Calculated properties

Compound & System & Functional & Remark & Result \\
\hline
clean (001)-oriented C54 TiSi₂ surface & surface Ti atom (bonded to 7 Si, and to 5 C of the adsorbate; 0.5 Å above the adsorbate-free surface's top heavy atom) beside reacted HfCp(NMe2)3 (split into C6H18HfN3 (on Si and Ti) and C5H5 (on Ti)), coverage 0.64 per nm² & r2SCAN ΔSCF on r2SCAN+rVV10 geometries & its lab check passed, but had no case like this; the thin slab distorts; the surface is metastable, as it has a lower form; other products may be lower & E_B(Ti 2p3/2) − E_B(substrate Ti 2p3/2) 0.82 eV; ΔBE_initial(Ti 2p3/2) vs. substrate peak 1.22 eV; final-state contribution to the Ti 2p3/2 core-level shift relative to the substrate peak -0.40 eV \\
fully oxygen-covered TiN(111), with the O adatoms extending the N sublattice and a third of them carrying H & Ti atom (in Cl3Ti; bonded to 3 Cl, and to 3 O of the surface) of the adsorbed product of the step O-H* + TiCl4 → O-TiCl3* + HCl, coverage 1.08 per nm² & PBEsol ΔSCF on r2SCAN+rVV10 geometries & not checked against measurements; an idealized termination; the product may have lower forms; less sure for a transition metal in a compound & XPS chemical shift of Ti 2p3/2 vs. Ti bonded to 4 Cl in TiCl₄(g) (adsorbate-free surface work function added) -5.01 eV \\
hydroxylated anatase TiO₂(001) surface (4.7 terminal OH/nm²) & Ti atom (in ClHOTi; bonded to O and Cl, and to 2 O of the surface) of the adsorbed product of the step (O)2TiCl2* + H2O → (O)2TiCl(OH)* + HCl (earlier: TiCl4 binds at O-H and loses Cl as HCl, then the grafted group loses Cl as HCl to another O-H), coverage 0.78 per nm² & r2SCAN ΔSCF on r2SCAN+rVV10 geometries & its lab check passed, but had no case like this; the real surface's full reconstruction is left out; the product may have lower forms; less sure for a transition metal in a compound & E_B(Ti 2p3/2) − E_B(substrate Ti 2p3/2) -0.46 eV; ΔBE_initial(Ti 2p3/2) vs. substrate peak -1.05 eV; final-state contribution to the Ti 2p3/2 core-level shift relative to the substrate peak 0.59 eV \\